Computed values

Calculations on rhombohedral TiPd4Al3 (R-3m, no. 166) with DFT-r2SCAN yield a real part of the dielectric function at 633 nm of -7.3 and an imaginary part of the relative permittivity at 633 nm of 19.
Calculations on rhombohedral CoGa2TiO6 (R3, no. 146) with r2SCAN+U shifted to the HSE06 gap yield a RI at 589 nm (polarization ⊥ c) of 2.22 and a refractive index along the c axis at 589 nm of 2.15.
With r2SCAN+U, we obtain for RbMnScF6 (P312) a theoretical VBM–CBM gap of 4.49 eV.
With r2SCAN shifted to the HSE06 gap, we obtain for monoclinic Na5SrNbP4 (Cc, no. 9) a theoretical optical absorption onset relative to E_g of 0.21 eV, an E_onset (direct absorption, α = 10/μm) of 2.31 eV, a direct-transition absorption coefficient α(589 nm) of 0.60 per μm and a photovoltaic efficiency limit of a 0.5 μm film from direct optical transitions of 17.8 %.
Calculations on monoclinic C4H4Li2O6 (Cc, no. 9) with r2SCAN+rVV10 shifted to the HSE06 gap yield an index of refraction at 589 nm for light polarized 18° from the c-axis of 1.51, a RI at 589 nm (along b) of 1.63 and a n(589 nm) at 22° from the a axis of 1.64.
Calculations on LaMg8Zn4 (I4/mmm) with DFT-r2SCAN yield an energy width ΔE of the hyperbolic window of 0.00 eV and an absorptive part ε_2 of the interband dielectric function averaged from 800 to 2500 nm of 60.
Calculations on triclinic BiCuO(AsO4) (P-1, no. 2) with r2SCAN+U yield a theoretical E_g^dir of 2.42 eV and a theoretical band gap including spin-orbit coupling of 2.33 eV.
With DFT-r2SCAN, we obtain for monoclinic Ca2ZnP2 (P2_1/c, no. 14) an E_hull of 30 meV/atom, an atomisation energy per atom of 3.61 eV/atom and a D_calc of 3.14 g/cm3.
With r2SCAN+rVV10, we obtain for monoclinic La4BiSb2As (P2/m, no. 10) an imaginary part of the interband dielectric function at 3 eV of 11 and an imaginary part of the interband dielectric function at 5 eV of 10.
With DFT-r2SCAN, we obtain for tetragonal EuPd2P2 (I4/mmm, no. 139) a B_0 of 121 GPa.
Calculations on tavorite-type Fe(SO4)F (C2/c, no. 15) with r2SCAN+U yield an elastic constant C46 of 0.5 GPa.
Calculations on triclinic Cu2Mn3Cr(PO4)6 (P1, no. 1) with r2SCAN+U yield a ΔE_f of -2.12 eV/atom.
Calculations on tetragonal La2Ni4AgAs3 (P-4m2, no. 115) with DFT-r2SCAN yield an average volume per atom of 17.3 Å3/atom.
With r2SCAN+rVV10, we obtain for orthorhombic BaSn3Sb4 (Pnma, no. 62) a first-neighbor distance r(Sn–Sb) of 2.81 Å, a minimum Sb–Sb interatomic distance of 2.93 Å and a first-neighbor distance r(Ba–Sb) of 3.49 Å.
Calculations on Cs2CrTe3O12 (R-3m) with DFT-r2SCAN yield an ab-plane effective electron mass of 3.4 m_e and a m_e* along c of 1.0 m_e.
Calculations on monoclinic Bi4(P2S6)3 (P2_1/c, no. 14) with r2SCAN+rVV10 yield an electron effective mass along [010] of 0.47 m_e, a m_e* (4° from [100]) of 0.63 m_e and an electron m* at 4° relative to the a–b plane normal of 5.6 m_e.